Simulation summary

compound, space group, case, functional, remark, result
Si, #227, "Ti on Si's site at the Lomer edge dislocation, Burgers vector 1/2⟨110⟩, line along ⟨110⟩, glide plane (001), core structure: 5/7 ring, one defect per 15.4 Å of line", r²SCAN, this method missed its lab check; the crystal between the cell's cores is strongly sheared, "defect–dislocation binding energy at E_F = E_V + 0.21 eV, positive for attraction 1.32 eV; defect–dislocation binding energy at E_F = E_V + 0.54 eV, positive for attraction 1.32 eV"
Mo(110) + 3.6 Cl nm⁻² (terrace), -, "etch step *MoCl3 + *Cl → MoCl4(g) (the Mo is an adatom, and takes Cl from the terrace), 1.12 nm^2 surface supercell", r2SCAN+rVV10, not checked against measurements; the open-shell product is less sure, energy of reaction with the products at infinite separation 5.84 eV; E_des of the product from its lowest-energy adsorbed state found 5.89 eV
"aqueous oxidation of the Si-H bond of Si(OH)-H on an edge of a ten-atom cage cut from silicon and capped with H, as on a (100) face (a cluster model of silicon) by peracetic acid", -, "1 M etchant, +3 explicit H2O, multi-step oxidation", ωB97M-V/SMD//B3LYP-D4, this method missed its lab check, "electronic complexation energy (reactant complex minus separated reactants) -43.3 kJ/mol; ΔE_el(separated reactants → TS1, Si–O formation + 3 H transfers) 15.7 kJ/mol; E_el(adduct intermediate) − E_el(separated reactants) -26.3 kJ/mol; electronic energy of the second transition state relative to the separated reactants (H-O forms, Si-H breaks, O-O breaks and 3 H transfers) 36.4 kJ/mol; ΔE_elec of the product complex vs. separated reactants -496.6 kJ/mol"
"NH₂/monoclinic HfO₂(1̄11) adsorption system, bare surface", -, "undissociated, 0.76 molecules/nm²", ωB97M-V//r2SCAN+rVV10, not checked against measurements, adsorption energy E_ads (negative = exothermic) -1.26 eV
amorphous form of InGaZnO₄, -, "O atom (bonded to 2 In, 1 Ga and 1 Zn; 3.48 Å from the defect) at interstitial H (charge +1; as a hydroxyl; nearest metals Zn at 2.3 Å, Zn at 2.4 Å, Zn at 2.5 Å, In at 2.5 Å and In at 2.7 Å)", HSE06 on r2SCAN geometries, such values missed their lab check; a learned potential made the glass, ¹⁷O QCC (C_Q) 1.63 MHz
uncovered (111) face of rhodium, -, "surface Rh atom (bonded to 9 Rh, and to Cl of the adsorbate; level with the adsorbate-free surface's top heavy atom; one of 3 alike) beside the adsorbed product of the step HfCl4 → HfCl3* + Cl*, adsorbed at a surface density of 1.01 × 10¹⁴ per cm²", r2SCAN ΔSCF on r2SCAN+rVV10 geometries, "its lab check passed, but had no case like this; the product may have lower forms", Fermi-referenced Rh 3d5/2 XPS binding energy calibrated to a single measured peak 306.89 eV; ΔBE(Rh 3d5/2) vs. the substrate peak -0.33 eV; Rh 3d5/2 initial-state shift vs. the substrate line -0.38 eV; screening component of the substrate-referenced rhodium 3d5/2 binding-energy shift 0.05 eV
GaN, #186, "Fe on Ga's site at the extrinsic stacking fault on (0001), in the q = 0 charge state", r²SCAN, -, magnetic moment of Fe at the site nearest the fault plane 3.89 μB; μ(Fe) far from the fault 3.91 μB
"amorphous SiO₂ with a methylated surface, used as a model of SiOCH, having 2.8 Si-CH₃ and 1.4 OH per square nanometer", -, "reaction O-H* + Si2Cl6 → O-SiCl3* + SiHCl3, simulation cell cross-section 1.45 nm²", r2SCAN+rVV10, one patch of a glass that a learned potential made; the slab may have a lower form, "Bader atomic charge of the O atom taking part in the reaction, at the transition state -1.57 e; Bader atomic charge of the H atom taking part in the reaction, at the transition state 0.54 e"
beta-Si3N4, P63/m, "interstitial C, net spin 1 μB at charge +1 and 2 μB at charge 0, in a metastable form at charge +1", DD-r2SCAN, "the carrier changes its orbital on the way; one vibration describes it poorly; from an extrapolated curve; such barriers missed their lab check, and real ones can be far lower", "Marcus barrier for conduction-band electron capture by the +1 charge state 1.02 eV; E_b,p (classical, CC diagram, q = 0 before capture) 0.05 eV; Marcus barrier height for hole trapping at the defect with charge 0 0.08 eV"
m-ZrO₂, -, "Zr-site Cu (Cu(Zr)), charge +1, spin 1, about C1 symmetry, nucleus: O with 1 Cu at 1.80 Å and 2 Zr at 2.10 to 2.23 Å, 2.6 Å from the atom with the most spin", PBEsol on HSE06 geometries, "a lower, rearranged state exists", isotropic hyperfine interaction with the oxygen-17 nucleus -1.34 MHz; uniaxial hyperfine constant b of the oxygen-17 nucleus (A∥ = a + 2b) -6.71 MHz; ¹⁷O NQCC -6.61 MHz; Voronoi spin population of the atom 0.088 electrons
(011̄2) InF₃ surface, -, "reaction In* + 3 F* + 3 Sn(acac)2(g) → In vacancy + In(acac)3(g) + 3 SnF(acac)(g) at a top In atom (originally bonded to 6 F), 1.17 nm^2 surface supercell", r2SCAN+rVV10, this method missed its lab check on which materials etch, overall reaction energy per removed atom 2.70 eV
reaction Al(acac)(CH3)* → Al(acac)* + CH3* on Al/Sc-terminated Al3Sc(111), -, acac: acetylacetonate, RPBE//rev-vdW-DF2, this method puts whole depositions too far uphill, "reaction energy relative to isolated adsorbed species, without coadsorbate interactions -0.05 eV"
H atom loss from gaseous C₂H₅F to form CH₂FCH₂, -, parent molecule: fluoroethane, ωB97M-V//ωB97X-D3(BJ), not checked against measurements, bond dissociation energy at 0 K 4.35 eV
gas-phase reaction Ga(NHtBu)3 → Ga(NH2)(NHtBu)2 + Me2C=CH2, -, -, transition-state theory on CCSD(T)//PBE0-D3(BJ), not checked against measurements, lg(k∞/s⁻¹) at T = 200 °C -17.4; lg(k∞/s⁻¹) at T = 300 °C -12.1; lg(k∞/s⁻¹) at T = 400 °C -8.3
"strained Si(001)-2x1:H (+3.0% in-plane, negative for compression)", -, "neutral In atom on Si's site, periodic surface cell, 2.51 nm²", HSE06-D3(BJ)//r2SCAN+rVV10, r2SCAN+rVV10 missed its lab check; its electronic state is in doubt, "segregation energy from layer 9 to the surface layer, negative if favorable 0.15 eV; third-layer segregation energy between the dimer rows, referenced to the ninth layer, negative if favourable -0.28 eV; energy of the atom in the fourth layer between the dimer rows relative to the ninth layer -0.13 eV"
a Ti vacancy in a stack of monoclinic ZrO2(010) between TiN(001) electrodes with 5.5 more O per nm², -, "in the electrode's outer plane at interface 1, at a site bonded to 5 N + 1 O, 9.2×10¹³ per cm²", HSE, one site in one model; only its sign was checked against measurements, "ΔΦ_e, positive for increasing effective work function -0.02 eV"
Sb_Ga in free-standing monolayer GaS, -, -, rev-vdW-DF2, "a lower bound, as the guest's own compounds aren't counted; not checked against measurements", "zero-charge defect formation energy, gallium-rich growth conditions, solid Sb as reference phase 2.60 eV; zero-charge defect formation energy, sulfur-rich growth conditions, solid Sb as reference phase 1.32 eV"
reaction Mo((CH3)3CN)(NH3)* → Mo((CH3)3CNH)(NH2)* on Mo/N-terminated β-Mo2N(001), -, -, harmonic transition-state theory on r2SCAN+rVV10//rev-vdW-DF2, the same calculation in rev-vdW-DF2 missed its lab check on barriers; the program warned about an electronic state, log10 of the reverse rate coefficient in s⁻¹ at 300 °C -5.1
gas-phase EI fragmentation SnFI₃ + e⁻ → [SnI₃]⁺ + F + 2e⁻, -, -, CCSD(T)//ωB97X-D3(BJ), not checked against measurements, thermodynamic threshold energy at 0 K 12.18 eV
the aqueous oxidation of the Si-Sn bond of SiF3-SnH3 (a cluster model of SiGeSn) by peracetic acid, -, "3 further explicit waters, etchant at 1 mol/L, multistep oxidation", B3LYP-D4/C-PCM, this method missed its lab check, ΔG at 25 °C from the lower to the upper of the two points defining the ωB97M-V barrier 24.0 kJ/mol
"H–N bond cleavage in adsorbed NH on W(110), leaving H* and N*", -, -, optB88-vdW//rev-vdW-DF2, the same calculation in rev-vdW-DF2 missed its lab check, "E_TS − E_IS, with the adsorbed reactant as initial state 1.29 eV"
"Ga-Ta co-doped m-Hf₀.₅Zr₀.₅O₂ (P21/c), 12.5 cat% Ga and 12.5 cat% Ta", -, "zero stress, one Hf₁₂Zr₁₂Ga₄Ta₄O₆₄ special quasirandom structure (SQS)", r²SCAN, not checked against measurements, smallest of the three pseudocubic lattice parameters 5.087 Å; intermediate pseudocubic lattice constant 5.107 Å; longest pseudocubic lattice constant 5.322 Å
polar orthorhombic Hf₀.₅Zr₀.₅O₂ (space group 29) with cation-site Ca at 3.12% and compensating O vacancies on 1.56% of the O sublattice, -, "(111) film with ε_xx = ε_yy = -2% in the film plane, one quasirandom Zr₁₆Hf₁₅CaO₆₃ supercell, monodomain, index 1 for the long axis, index 3 for the polarization direction relative to fluorite", r²SCAN, not checked against measurements, "out-of-plane d33,f of a substrate-clamped film -4.07 pm/V"
isolated silicon adatom on an unsupported 2H-MoTe₂ monolayer, -, -, HSE, the defect holds the carrier little better than the perfect sheet does; the same atoms are lower as another defect; such values missed their lab check, E(2−/−) - E_VBM 1.85 eV; E_CBM - E(2−/−) -0.28 eV; vacuum-referenced (-1/-2) charge transition level -3.37 eV
gas-phase ion-pair formation e⁻ + Ti(NMe2)2(OH)2 → Ti(NMe2)2(OH)⁺ + OH⁻ + e⁻, -, -, ωB97M-V//ωB97X-D3(BJ), not checked against measurements, thermodynamic threshold energy at 0 K 9.13 eV
Al(N(CH3)2)Cl2 adsorbed on Al/Ni-terminated NiAl(110), -, -, rev-vdW-DF2, -, ΔE_ZPE upon adsorption 0.03 eV; adsorbate net charge from Bader charge analysis -0.29 e; adsorption-induced work function shift Δφ for a surface area of 0.94 nm² per adsorbate -0.01 eV; largest harmonic frequency of the adsorbed species 2999 cm-1
aqueous [VO(OH)(H2O)4]⁺, -, "octahedral, doublet", ωB97M-V/SMD//B3LYP-D4 with 12 explicit outer waters, -, mean sum of IAO partial charges on the outer water molecules 0.35 e
a-Ta₂O₅ slab with 4.7 surface OH per nm², -, "MoO2Cl2 adsorbed on a full inhibitor layer of butylphosphonic acid (bound by BuPO3H2 + OH* → PC4H10O3* + H2O; 4.7 per nm²), less one molecule per cell,, simulation cell cross-section 1.27 nm²", ωB97M-V//r2SCAN+rVV10, not checked against measurements; one patch of a glass that a learned potential made; the reference layer relaxed to a lower form; the slab has a lower form, energy change on adsorption of the intact molecule (negative if bound) -1.30 eV
interstitial O atom in the vicinity of the a-Al₂O₃/a-InGaZnO₄ interface, -, "2.3 Å inside a-InGaZnO₄ from interface 1, coordinated by 2 O (q = +2) or by 2 Ga and 1 Zn (q = -2)", TASK, one site in one model; the glass itself may hold the carrier; includes a wider rearrangement of the stack; the defect moves or rebonds away from this site; not converged with the cell's size; the same calculation in HSE06 missed its lab check, "ε(0/-2) − E_VBM, a-InGaZnO₄ 0.69 eV"
Al(CH3)3Cl adsorbed on Ru(0001), -, -, rev-vdW-DF2, "a bond is so stretched that an adsorbate may be little more than its pieces; some starts fell apart, so it may be short-lived", "d(Al_ads–Ru_surf), shortest 2.52 Å; d(C_ads–Ru_surf), shortest 2.20 Å; d(H_ads–Ru_surf), shortest 1.87 Å; d(Cl_ads–Ru_surf), shortest 2.50 Å; adsorbate C–H bond length 1.18 Å; adsorbate Al–C bond length 1.96 Å"
reaction N2H4* → 2 NH2* on Ir(111) precovered with 1.2 (MeCp) per nm², -, cell cross-section 1.61 nm^2, RPBE//rev-vdW-DF2, -, "E_TS − E_IS, with the adsorbed reactant as initial state 0.45 eV; E_a of the reverse step, with the products adsorbed apart as the reference 1.31 eV"
gas-phase ion-pair formation e⁻ + CH2NMe2 → MeN=CH2⁺ + CH3⁻ + e⁻, -, parent molecule: dimethylaminomethyl radical, B2GP-PLYP-D3(BJ)//ωB97X-D3(BJ), not checked against measurements, thermodynamic threshold energy at 0 K 9.84 eV